compound & space group & case & method & result \\
\hline
Mo₂Si₃C₅ & R3m & -0.5% uniaxial strain along [0001] & r2SCAN+D3(BJ)+SOC & N(E) within ~0.2 eV of EF 0.304 states/eV per atom \\
Hf₃S₂ & I4/mmm & - & r2SCAN+D3(BJ) & N(E) within ~0.2 eV of EF 0.289 states/eV per atom \\
Ti₃Ga₅ & Pmmm & - & r2SCAN+SOC & N(E) within ~0.2 eV of EF 0.465 states/eV per atom \\
Lu₄Ir₂AgAuC₂ & I4/mmm & - & DFT (r2SCAN) & N(E) within ~0.2 eV of EF 0.245 states/eV per atom \\
MgLaPtAu & R3m & - & HSE12s & N(E) within ~0.2 eV of EF 0.357 states/eV per atom; mean Fermi velocity ⟨vF⟩ 7.116 10⁵ m/s \\
Ni₃AgN & Pm3̄m & - & DFT-LDA & N(E) within ~0.2 eV of EF 1.010 states/eV per atom; largest local spin magnetic moment μ_spin 0.000 μB \\
CaAg4Sb2 & R-3m & - & hybrid DFT (HSE06) & N(E) within ~0.2 eV of EF 0.105 states/eV per atom \\
CaCrMnP₂ & I4̄m2 & -1.5% biaxial strain in the (100) plane & SCAN+rVV10 & N(E) within ~0.2 eV of EF 0.416 states/eV per atom; spin polarization P close to the Fermi level -14.32 %; largest local spin magnetic moment μ_spin 1.962 μB \\